First-principles data

Si hopping along Si⁰-Si²⁺-O at a Si(110)/SiO2 interface, model H (entry 9: Si-Si 2.36 Å, Si-O-Si 122°)
functional: r2SCAN (VASP, relaxed, arrangements: 8)
formation energy relative to the atom in crystalline Si: 2.81 eV

Ge hopping along Si⁰-Si²⁺-O at a Si(001)/SiO2 interface, model A (entry 38: Si-Si 2.34 Å, Si-O-Si 143°)
functional: HSE06 (CP2K, on relaxed structures, arrangements: 3, auxiliary basis: admm-tzp, force limit: 0.015)
formation energy relative to the atom in crystalline Si: 4.94 eV